Task: estimate the PBEsol on HSE06 geometries result for a Mg-vacancy complex (V_C–Mg_C) in cubic diamond (carbon) (charge +1, spin 3/2, about C2h symmetry, nucleus: Mg with 6 C at 2.09 to 2.10 Å, part of the defect, 2.1 Å from the atom with the most spin) (remark: a state with opposed spins is lower; the ground state is unsure; not a gapped ground state in this method; the isotropic part lacks core polarization).
Answer: ²⁵Mg isotropic hyperfine coupling constant 3.78 MHz and b(²⁵Mg) = (A∥ − a)/2 1.64 MHz

Q: What does PBEsol on HSE06 geometries give for a Si-for-Hf substitution paired with a Mg-for-Hf substitution (Si_Hf–Mg_Hf) in o-hafnium(IV) oxide in Pca2_1 (charge -1, spin 1/2, about C1 symmetry, nucleus: Mg with 6 O at 2.03 to 2.40 Å, part of the defect, 2.84 Å from the atom with the most spin) (remark: this charge is never the stable one; the electron may be partly the host's own; the isotropic part lacks core polarization)?
A: The ²⁵Mg isotropic hyperfine coupling constant is 0.49 MHz and the b(²⁵Mg) = (A∥ − a)/2 is -0.13 MHz.

Q: What does r2SCAN on HSE06 geometries give for a Mg monovacancy paired with a F-for-O substitution (V_Mg–F_O) in magnesium monoxide (charge 0, spin 1/2, about C4v symmetry, nucleus: Mg with 6 O at 2.04 to 2.15 Å, 2.15 Å from the atom with the most spin, mean of 4 alike) (remark: HSE06, which gave the structure, may spread the hole too far; the isotropic part lacks core polarization)?
A: The ²⁵Mg isotropic hyperfine coupling constant is 2.03 MHz and the b(²⁵Mg) = (A∥ − a)/2 is -0.14 MHz.

Q: What does DD-PBE0 on HSE06 geometries give for a Zn-for-Al substitution paired with a Mg-for-Al substitution (Zn_Al–Mg_Al) in corundum (aluminum(III) oxide) (charge +1, spin 3/2, about C1 symmetry, nucleus: Mg with 6 O at 1.93 to 2.33 Å, part of the defect, 2.33 Å from the atom with the most spin) (remark: the isotropic part lacks core polarization)?
A: The ²⁵Mg isotropic hyperfine coupling constant is 1.09 MHz and the b(²⁵Mg) = (A∥ − a)/2 is -0.26 MHz.

Task: estimate the DFT-HSE06 result for Be on Ga's site next to Mg on Ga's site in beta-Ga2O3 in C2/m (charge -1, spin 1/2, on the Ga site with 4 O at a mean 1.84 Å and the Ga site with 6 O at a mean 2.00 Å, about C1 symmetry, nucleus: Mg with 6 O at 2.00 to 2.17 Å, part of the defect, 2.17 Å from the atom with the most spin) (remark: the isotropic part lacks core polarization).
Answer: ²⁵Mg isotropic hyperfine coupling constant 1.67 MHz and b(²⁵Mg) = (A∥ − a)/2 -0.24 MHz

Q: What does r2SCAN on HSE06 geometries give for a Mg-for-Si substitution paired with a C-for-N substitution (Mg_Si–C_N) in β-trisilicon tetranitride (charge 0, spin 1/2, on the N site with 3 Si at a mean 1.73 Å, about C1 symmetry, nucleus: Mg with 3 N at 1.90 to 1.92 Å and 1 C at 2.27 Å, part of the defect, 2.27 Å from the atom with the most spin) (remark: the isotropic part lacks core polarization)?
A: The ²⁵Mg isotropic hyperfine coupling constant is -4.60 MHz and the b(²⁵Mg) = (A∥ − a)/2 is -2.26 MHz.

Q: What does r2SCAN on HSE06 geometries give for Mg on Si's site next to N on C's site in 4H-SiC in P63mc (4H polytype, charge 0, spin 1/2, on the hexagonal site of C and the quasi-cubic site of Si, about C1 symmetry, nucleus: Mg with 3 C at 2.06 to 2.18 Å and 1 N at 2.07 Å, part of the defect, 2.18 Å from the atom with the most spin) (remark: the isotropic part lacks core polarization)?
A: The ²⁵Mg isotropic hyperfine coupling constant is 4.10 MHz and the b(²⁵Mg) = (A∥ − a)/2 is -3.19 MHz.

Q: What does PBEsol on HSE06 geometries give for a Mn-for-Ga substitution paired with a Mg-for-Ga substitution (Mn_Ga–Mg_Ga) in gallium mononitride (charge +1, spin 1, about Cs symmetry, nucleus: Mg with 4 N at 2.02 to 2.14 Å, part of the defect, 3.19 Å from the atom with the most spin) (remark: the isotropic part lacks core polarization)?
A: The ²⁵Mg isotropic hyperfine coupling constant is -0.86 MHz and the b(²⁵Mg) = (A∥ − a)/2 is -0.20 MHz.

Q: What does r2SCAN on HSE06 geometries give for interstitial H paired with a Mg-for-Ti substitution (H_i–Mg_Ti) in rutile (titanium(IV) oxide) (charge 0, spin 1/2, about C1 symmetry, nucleus: Mg with 6 O at 2.02 to 2.09 Å, part of the defect, 2.09 Å from the atom with the most spin) (remark: this charge is never the stable one; the isotropic part lacks core polarization)?
A: The ²⁵Mg isotropic hyperfine coupling constant is 2.02 MHz and the b(²⁵Mg) = (A∥ − a)/2 is -0.22 MHz.

Q: What does DD-PBE0 on HSE06 geometries give for Mg on Al's site next to Mg on Al's site in wurtzite AlN in P63mc (charge 0, spin 1, about Cs symmetry, nucleus: Mg with 4 N at 1.97 to 2.29 Å, part of the defect, 2.02 Å from the atom with the most spin) (remark: the isotropic part lacks core polarization)?
A: The ²⁵Mg isotropic hyperfine coupling constant is 6.59 MHz and the b(²⁵Mg) = (A∥ − a)/2 is -0.84 MHz.